* gas-phase negative ion formation via e⁻ + SnHCl → SnH + Cl⁻: CCSD(T)//ωB97X-D3(BJ) (remark: not checked against measurements) thermochemical onset at 0 K 0.28 eV
* gas-phase dissociative electron attachment e⁻ + MoCl2(PMe3)2 → MoCl(PMe3)2⁻ + Cl: ωB97M-V//ωB97X-D3(BJ) (remark: not checked against measurements; a ground state's spin is unsure) thermochemical onset at 0 K 4.29 eV
* gas-phase dissociative electron attachment e⁻ + dioxane → C4H7O2 (SMILES [CH]1COCCO1) + H⁻, parent molecule: 1,4-dioxane: CCSD(T)//ωB97X-D3(BJ) (remark: not checked against measurements) thermochemical onset at 0 K 3.40 eV
* gas-phase dissociative ionization e⁻ + In(NMe2) → In + NMe2⁺ + 2 e⁻: ωB97M-V//ωB97X-D3(BJ) (remark: not checked against measurements; a ground state's spin is unsure; the ion is taken intact, though it has a lower isomer) thermochemical onset at 0 K 11.24 eV
* gas-phase dissociative electron attachment e⁻ + GeH2(tBu) → GeH(tBu) + H⁻: PBE0-D3(BJ)//ωB97X-D3(BJ) (remark: not checked against measurements) thermochemical onset at 0 K 1.85 eV
* gas-phase negative ion formation via e⁻ + MoOClBr → MoClBr + O⁻: r2SCAN-D4//ωB97X-D3(BJ) (remark: not checked against measurements) thermochemical onset at 0 K 5.27 eV
* the gas-phase dissociative ionization e⁻ + BCl3(SMe2) → BCl2(SMe2)⁺ + Cl + 2 e⁻: r2SCAN-D4//ωB97X-D3(BJ) (remark: not checked against measurements) thermochemical onset at 0 K 10.26 eV
* the gas-phase ion-pair formation e⁻ + Ni(CO)3(CNMe) → Ni(CO)2(CNMe)⁻ + CO⁺ + e⁻, CNMe: methyl isocyanide: r2SCAN-D4//ωB97X-D3(BJ) (remark: not checked against measurements) thermochemical onset at 0 K 14.24 eV
* the gas-phase dissociative electron attachment e⁻ + CCl3I → CCl2I⁻ + Cl: CCSD(T)//ωB97X-D3(BJ) (remark: not checked against measurements) thermochemical onset at 0 K 0.63 eV
* gas-phase dissociative electron attachment e⁻ + InBr3(NHMe2) → InBr2(NHMe2) + Br⁻: B2GP-PLYP-D3(BJ)//ωB97X-D3(BJ) (remark: not checked against measurements) thermochemical onset at 0 K 0.31 eV
* gas-phase ion-pair formation e⁻ + CF3CF=CHF → CF3CFCF⁺ (rearranged) + H⁻ + e⁻, parent molecule: (Z)-1,2,3,3,3-pentafluoropropene: CCSD(T)//ωB97X-D3(BJ) (remark: not checked against measurements) thermochemical onset at 0 K 11.82 eV
* the gas-phase dissociative ionization e⁻ + HfCl4(NHMe2) → HfCl3(NHMe2)⁺ + Cl + 2 e⁻: ωB97M-V//ωB97X-D3(BJ) (remark: not checked against measurements) thermochemical onset at 0 K 10.69 eV
* the gas-phase ion-pair formation e⁻ + TiF3(NMe2) → TiF3⁻ + NMe2⁺ + e⁻: PBE0-D3(BJ)//ωB97X-D3(BJ) (remark: not checked against measurements; a ground state's spin is unsure; the ion is taken intact, though it has a lower isomer) thermochemical onset at 0 K 10.87 eV
* F⁺ fragment ion production via e⁻ + ClO3F → ClO3 + F⁺ + 2e⁻ in the gas phase: PBE0-D3(BJ)//ωB97X-D3(BJ) (remark: not checked against measurements) thermochemical onset at 0 K 20.08 eV
* H⁺ fragment ion production via e⁻ + CH2FCHF2 → CHF2CHF + H⁺ + 2e⁻ in the gas phase, parent molecule: 1,1,2-trifluoroethane: r2SCAN-D4//ωB97X-D3(BJ) thermochemical onset at 0 K 17.65 eV
* gas-phase ion-pair formation e⁻ + GeH(OMe)3 → Ge(OMe)3⁺ + H⁻ + e⁻: B2GP-PLYP-D3(BJ)//ωB97X-D3(BJ) (remark: not checked against measurements) thermochemical onset at 0 K 9.89 eV
* ionizing electron–SbH2(SH) collision producing SbH2 + SH⁺ + 2e in the gas phase: B2GP-PLYP-D3(BJ)//ωB97X-D3(BJ) (remark: not checked against measurements) thermochemical onset at 0 K 12.76 eV
* electron-attachment-induced dissociation of gaseous AlH into Al⁻ and a neutral hydrogen atom: ωB97M-V//ωB97X-D3(BJ) (remark: not checked against measurements) thermochemical onset at 0 K 2.80 eV
* the gas-phase ion-pair formation e⁻ + 1-C6H12 → CH2CHCH2CH2CH2⁺ (rearranged) + CH3⁻ + e⁻, parent molecule: 1-hexene: ωB97M-V//ωB97X-D3(BJ) (remark: not checked against measurements) thermochemical onset at 0 K 10.43 eV
* gas-phase dissociative ionization e⁻ + CuCp(NH3) → Cu(NH3) + Cp⁺ + 2 e⁻: r2SCAN-D4//ωB97X-D3(BJ) (remark: not checked against measurements) thermochemical onset at 0 K 11.36 eV
* Cl⁺ fragment ion production via e⁻ + PtCl4 → PtCl3 + Cl⁺ + 2e⁻ in the gas phase: CCSD(T)//ωB97X-D3(BJ) (remark: not checked against measurements) thermochemical onset at 0 K 14.60 eV
* gas-phase dissociative electron attachment e⁻ + SiCpCl → SiCp + Cl⁻: ωB97M-V//ωB97X-D3(BJ) (remark: not checked against measurements) thermochemical onset at 0 K 1.03 eV
* gas-phase negative ion formation via e⁻ + GaH3(CO) → GaH2(CO) + H⁻: B2GP-PLYP-D3(BJ)//ωB97X-D3(BJ) (remark: not checked against measurements) thermochemical onset at 0 K 2.65 eV
* reaction YCl3(PH3)(g) + e⁻ → YCl2(PH3)⁻(g, weakly bound fragment complex) + Cl(g): ωB97M-V//ωB97X-D3(BJ) (remark: not checked against measurements; a ground state's spin is unsure) thermochemical onset at 0 K 4.49 eV
* gas-phase dissociative ionization e⁻ + InH3(NMe3) → InH2(NMe3)⁺ + H + 2 e⁻: PBE0-D3(BJ)//ωB97X-D3(BJ) (remark: not checked against measurements) thermochemical onset at 0 K 8.47 eV
* gas-phase dissociative electron attachment e⁻ + Fe(CO)3(CNMe) → Fe(CO)3 + CNMe⁻ (as loosely held pieces), CNMe: methyl isocyanide: ωB97M-V//ωB97X-D3(BJ) (remark: not checked against measurements; a ground state's spin is unsure) thermochemical onset at 0 K 1.76 eV
* the gas-phase ion-pair formation e⁻ + SiMe3Cl → SiMe3⁺ + Cl⁻ + e⁻: B2GP-PLYP-D3(BJ)//ωB97X-D3(BJ) (remark: not checked against measurements) thermochemical onset at 0 K 7.65 eV
* allyl cation formation by electron impact in the gas phase (e + Ni(C3H5) → C3H5⁺ + Ni + 2e): CCSD(T)//ωB97X-D3(BJ) (remark: not checked against measurements) thermochemical onset at 0 K 10.40 eV
* dissociative electron attachment to gas-phase GeF3Cl yielding GeF3⁻ + Cl: ωB97M-V//ωB97X-D3(BJ) (remark: not checked against measurements) thermochemical onset at 0 K 0.15 eV
* ionizing electron–Si(SiH3)F3 collision producing SiF3 + SiH3⁺ + 2e in the gas phase: B2GP-PLYP-D3(BJ)//ωB97X-D3(BJ) (remark: not checked against measurements) thermochemical onset at 0 K 11.51 eV
* dissociative electron attachment to gas-phase LaBr yielding Br⁻ and La: B2GP-PLYP-D3(BJ)//ωB97X-D3(BJ) (remark: not checked against measurements; includes a large, rough spin-orbit shift; a ground state's spin is unsure; spin-contaminated; an atom's spin-orbit lowering may be too small) thermochemical onset at 0 K 1.37 eV
* the gas-phase dissociative ionization e⁻ + IrF(CO)3 → IrF(CO)2⁺ + CO + 2 e⁻: PBE0-D3(BJ)//ωB97X-D3(BJ) (remark: not checked against measurements) thermochemical onset at 0 K 11.09 eV